First-principles data

## TiMo4Ga2 in P2/m, no spin
r²SCAN results
heat of formation: -0.22 eV per atom

## triclinic Fe₃CoAl₄ in P1, no. 1
r²SCAN results
heat of formation: -0.23 eV per atom

## tetragonal SrLaFeMoO₆ in P-42c, no. 112
r²SCAN+U results
heat of formation: -2.71 eV per atom

## orthorhombic Ni₂NbSi in Pmn2₁, no. 31
r²SCAN results
heat of formation: -0.55 eV per atom

## trigonal DyAl₂PBr₆ in P3, no. 143
r²SCAN+rVV10 results
heat of formation: -1.43 eV per atom

## Cu3VO6 in P-1
r²SCAN results
heat of formation: -1.33 eV per atom

## Ga2WN4 in R-3, no spin
r²SCAN results
heat of formation: -0.48 eV per atom

## triclinic AuCrF₇ in P1, no. 1
r²SCAN+U+rVV10 results
heat of formation: -1.86 eV per atom